Crystal  System  Functional  Remark  Peak value of the total electron ionisation cross-section Q_ion [Å²]  Electron energy at the peak of the ionisation cross section [eV]
gaseous BH2(AsH3)  name: (arsine)dihydridoboron  binary-encounter-Bethe (BEB) theory on Hartree-Fock orbitals with an ωB97M-V threshold  not checked against measurements  8.27  58
gaseous W(PH3)  name: (phosphine)tungsten  binary-encounter-Bethe (BEB) theory on Hartree-Fock orbitals with an ωB97M-V threshold  not checked against measurements; its ionization threshold is unsure; Hartree-Fock's electronic state may differ from DFT's; a ground state's spin is unsure  11.5  54
gaseous SeO2Cl2  name: dichlorodioxoselenium  binary-encounter-Bethe (BEB) theory on Hartree-Fock orbitals with an ωB97M-V threshold  not checked against measurements  11.0  84
gaseous IO2  name: iodine dioxide  binary-encounter-Bethe (BEB) theory on Hartree-Fock orbitals with an ωB97M-V threshold  not checked against measurements; its ionization threshold is unsure  6.59  86
gaseous ZnMe2(PMe3)  name: dimethyl(trimethylphosphine)zinc  binary-encounter-Bethe (BEB) theory on Hartree-Fock orbitals with an ωB97M-V threshold  not checked against measurements  21.4  72
gaseous CdF  name: cadmium monofluoride  binary-encounter-Bethe (BEB) theory on Hartree-Fock orbitals with an ωB97M-V threshold  not checked against measurements  5.16  100
gaseous Ru(OAc)2  name: bis(acetato)ruthenium  binary-encounter-Bethe (BEB) theory on Hartree-Fock orbitals with an ωB97M-V threshold  not checked against measurements; Hartree-Fock's electronic state may differ from DFT's  18.1  92
gaseous Ge(SH)4  name: tetrakis(sulfanyl)germane  binary-encounter-Bethe (BEB) theory on Hartree-Fock orbitals with an ωB97M-V threshold  not checked against measurements  18.3  62
gaseous Ti(NH2)3  name: triamidotitanium  binary-encounter-Bethe (BEB) theory on Hartree-Fock orbitals with an ωB97M-V threshold  not checked against measurements; Hartree-Fock's electronic state may differ from DFT's; may be too high, from the shift of the highest orbital  13.4  71
gaseous BF2(NH3)  name: amminedifluoroboron  binary-encounter-Bethe (BEB) theory on Hartree-Fock orbitals with an ωB97M-V threshold  not checked against measurements  6.57  96
gaseous CoF(CO)3  name: tricarbonylfluorocobalt  binary-encounter-Bethe (BEB) theory on Hartree-Fock orbitals with an ωB97M-V threshold  not checked against measurements; Hartree-Fock's electronic state may differ from DFT's; a ground state's spin is unsure  10.6  113
gaseous AlH(OSiH3)  name: hydrido(siloxo)aluminium  binary-encounter-Bethe (BEB) theory on Hartree-Fock orbitals with an ωB97M-V threshold  not checked against measurements  8.87  65
gaseous AsO(OH)  name: hydroxooxoarsenic  binary-encounter-Bethe (BEB) theory on Hartree-Fock orbitals with an ωB97M-V threshold  not checked against measurements  6.22  86
gaseous PO(OH)2  name: dihydroxooxophosphorus  binary-encounter-Bethe (BEB) theory on Hartree-Fock orbitals with an ωB97M-V threshold  not checked against measurements  7.16  94
gaseous CrBr2  name: chromium dibromide  binary-encounter-Bethe (BEB) theory on Hartree-Fock orbitals with an ωB97M-V threshold  not checked against measurements; its ionization threshold is unsure; Hartree-Fock's electronic state may differ from DFT's  11.2  64
gaseous NbF5(OH2)  name: aquapentafluoroniobium  binary-encounter-Bethe (BEB) theory on Hartree-Fock orbitals with an ωB97M-V threshold  not checked against measurements; its ionization threshold is unsure; Hartree-Fock's electronic state may differ from DFT's  9.83  122
gaseous Mg(iPr)Cl  name: chloro(isopropyl)magnesium  binary-encounter-Bethe (BEB) theory on Hartree-Fock orbitals with an ωB97M-V threshold  not checked against measurements  14.3  68
gaseous SiF3(OPh)  name: trifluoro(phenoxy)silane  binary-encounter-Bethe (BEB) theory on Hartree-Fock orbitals with an ωB97M-V threshold  not checked against measurements  17.2  90
gaseous SiF4(NMe3)  name: tetrafluoro(trimethylamine)silicon  binary-encounter-Bethe (BEB) theory on Hartree-Fock orbitals with an ωB97M-V threshold  not checked against measurements  15.0  98
gaseous CFBrI  name: bromofluoroiodomethyl radical  binary-encounter-Bethe (BEB) theory on Hartree-Fock orbitals with an ωB97M-V threshold  not checked against measurements  11.0  68
gaseous Co(CO)4  name: tetracarbonylcobalt  binary-encounter-Bethe (BEB) theory on Hartree-Fock orbitals with an ωB97M-V threshold  not checked against measurements; Hartree-Fock's electronic state may differ from DFT's  12.4  106
gaseous Ru(allyl)2(cod)  name: bis(allyl)(1,5-cyclooctadiene)ruthenium  binary-encounter-Bethe (BEB) theory on Hartree-Fock orbitals with an ωB97M-V threshold  not checked against measurements; Hartree-Fock's electronic state may differ from DFT's  39.8  74
gaseous SnMe3(NHMe)  name: trimethyl(methylamido)tin  binary-encounter-Bethe (BEB) theory on Hartree-Fock orbitals with an ωB97M-V threshold  not checked against measurements  18.2  70
gaseous MoCl2Br2  name: dibromodichloromolybdenum  binary-encounter-Bethe (BEB) theory on Hartree-Fock orbitals with an ωB97M-V threshold  not checked against measurements; Hartree-Fock's electronic state may differ from DFT's  17.4  69